Calculated properties

We ran ωB97X-D3(BJ) on gas-phase abstraction from NbF5 by SiH3 to form NbF4 and SiH3F and found that its activation entropy at 298 K and 1 bar (from separated reactants, doublet path) is -144.0 J/(mol K) and its zero-point contribution to the activation enthalpy (from separated reactants, doublet path) is 7.6 kJ/mol.

When gallium incorporated on the silicon sublattice in 4H-silicon carbide (at the 2b Wyckoff position with 4 C nearest neighbours, average distance 1.89 Å) is calculated with DD-RSH-CAM (remark: this charge state isn't settled), the distance from the Ga atom to its nearest neighbour, C (charge 0) is 1.98 Å, the displacement of the Ga atom from the lattice site (charge 0) is 0.03 Å, the distance from the Ga atom to its nearest neighbour, C (charge -1) is 2.00 Å and the displacement of the Ga atom from the lattice site (charge -1) is 0.01 Å.